{"compound": "non-crystalline HfO₂ with 6.7 surface OH groups per square nanometer", "system": "reaction O-H* + HfCl4 → O-HfCl3* + HCl at a full inhibitor layer of 2,2,6,6-tetramethyl-3,5-heptanedione (enol) (bound by Hthd + OH* → C11H19O2* + H2O; 1.7 per nm²), less one molecule per cell,, 1.19 nm² supercell, gas pressure 10 Pa", "method": "transition-state theory on r2SCAN+rVV10", "remark": "not checked against measurements; an unconfirmed saddle; one patch of a glass that a learned potential made; with estimated vibrations", "Arrhenius activation energy at 250 °C, relative to the adsorbed state [eV]": 0.77, "base-10 logarithm of the Arrhenius A factor for reaction from the adsorbed precursor state in s⁻¹ at 250 °C": 13.1, "log10(k/s⁻¹) from the adsorbed state at 250 °C": 5.7, "decadic logarithm of the reaction probability per incident molecule at 250 °C": 0.0}
{"compound": "non-crystalline Al₂O₃ with 7.2 surface OH groups per square nanometer", "system": "reaction C3H7Cl2Si* + H2 → C3H8Cl2Si + H* at a full inhibitor layer of trichloro(propyl)silane (bound by Si(nPr)Cl3 + H* → SiC3H7Cl2* + HCl; 2.7 per nm²), 1.11 nm² supercell, gas pressure 10 Pa", "method": "transition-state theory on r2SCAN+rVV10", "remark": "this method missed its lab check on layers' densities and losses; a higher saddle may lie on the way; one patch of a glass that a learned potential made; other bonds change too; the slab has a lower form", "Arrhenius activation energy at 250 °C, relative to the adsorbed state [eV]": 2.07, "base-10 logarithm of the Arrhenius A factor for reaction from the adsorbed precursor state in s⁻¹ at 250 °C": 10.1, "log10(k/s⁻¹) from the adsorbed state at 250 °C": -9.8, "base-10 logarithm of the reverse rate coefficient in s⁻¹ at 250 °C": 6.5, "decadic logarithm of the reaction probability per incident molecule at 250 °C": -22.2}
{"compound": "SiOCH modeled as methylated amorphous SiO₂ with 2.8 Si-CH₃ and 1.4 OH groups per nm², following O-H* + MoOF₄ → O-MoOF₃* + HF", "system": "reaction MoOF3* + H2 → MoHOF2* + HF, 1.45 nm² supercell, gas pressure 10 Pa", "method": "transition-state theory on HSE06-D3(BJ)//r2SCAN+rVV10", "remark": "not checked against measurements; one patch of a glass that a learned potential made; the reference surface relaxed to a lower form; the slab may have a lower form", "Arrhenius activation energy at 250 °C, relative to the adsorbed state [eV]": 1.57, "log10(k/s⁻¹) from the adsorbed state at 250 °C": -3.9, "base-10 logarithm of the reverse rate coefficient in s⁻¹ at 250 °C": 3.7, "Arrhenius activation energy for desorption of the gaseous product at 250 °C [eV]": 0.46, "log10 of the desorption rate constant of the gaseous product in s⁻¹ at 250 °C": 11.3, "decadic logarithm of the reaction probability per incident molecule at 250 °C": -17.6}
{"compound": "bare Ru(0001)", "system": "reaction Hf(NEtMe)4 → C12H31HfN4* + H* (by C-H scission; Hf(NEtMe)4 = tetrakis(ethylmethylamido)hafnium) at a full inhibitor layer of ethanol (bound by EtOH → C2H5O* + ½ H2; 5.7 per nm²), 1.57 nm² cell, gas at 10 Pa", "method": "transition-state theory on r2SCAN+rVV10", "remark": "not checked against measurements; an unconfirmed saddle; the inhibitors move aside, over an unknown barrier; with estimated vibrations", "Arrhenius activation energy at 250 °C, relative to the adsorbed state [eV]": 1.56, "base-10 logarithm of the Arrhenius A factor for reaction from the adsorbed precursor state in s⁻¹ at 250 °C": 9.7, "log10(k/s⁻¹) from the adsorbed state at 250 °C": -5.2, "decadic logarithm of the reaction probability per incident molecule at 250 °C": -19.9}
{"compound": "amorphous Si₃N₄ with surface densities of 4.3 NH₂ and 4.3 NH per nm²", "system": "reaction N-H* + HfCp(NMe2)3 → N-Hf(C5H5)(NMe2)2* + HNMe2 (HfCp(NMe2)3 = (cyclopentadienyl)tris(dimethylamido)hafnium) at a full inhibitor layer of methanesulfonic acid (bound by MeSO3H + NH2* → CH3SO3* + NH3; 3.4 per nm²), 1.16 nm² supercell, gas pressure 10 Pa", "method": "transition-state theory on optB88-vdW//r2SCAN+rVV10", "remark": "not checked against measurements; a spectator ligand has slipped on or left its metal; from a constrained structure, not a true saddle; its edge-sharing tetrahedra may be unusually reactive; one patch of a glass that a learned potential made; the slab has a lower form; with estimated vibrations", "Arrhenius activation energy at 250 °C, relative to the adsorbed state [eV]": 2.44, "log10(k/s⁻¹) from the adsorbed state at 250 °C": -12.5, "decadic logarithm of the reaction probability per incident molecule at 250 °C": -24.0}
{"compound": "bare TiN(100) surface", "system": "reaction MoO2Cl2 → MoO2Cl* + Cl* at a full inhibitor layer of butanal (bound by butanal → C4H7O* + ½ H2; 5.6 per nm²), 1.78 nm² supercell, gas pressure 10 Pa", "method": "transition-state theory on optB88-vdW//r2SCAN+rVV10", "remark": "not checked against measurements; from a constrained structure, not a true saddle; its electronic state is in doubt; the top may be a constrained point on the way into the layer; with estimated vibrations", "Arrhenius activation energy at 400 °C, relative to the adsorbed state [eV]": 1.01, "log10(k/s⁻¹) from the adsorbed state at 400 °C": 4.6, "log10 of the one-way (forward) rate per site in s⁻¹ at 400 °C, with no reverse reaction": -3.1}
{"compound": "bare W(110)", "system": "reaction Ru(dmbd)(CO)3 → C9H9O3Ru* + H* (by C-H scission; Ru(dmbd)(CO)3 = tricarbonyl(2,3-dimethylbutadiene)ruthenium), 1.13 nm² cell, gas at 10 Pa", "method": "transition-state theory on rev-vdW-DF2//r2SCAN+rVV10", "remark": "this method missed its lab check on sticking probabilities; with estimated vibrations", "Arrhenius activation energy at 250 °C, relative to the adsorbed state [eV]": 0.84, "log10(k/s⁻¹) from the adsorbed state at 250 °C": 4.9, "base-10 logarithm of the reverse rate coefficient in s⁻¹ at 250 °C": 3.6, "decadic logarithm of the reaction probability per incident molecule at 250 °C": 0.0}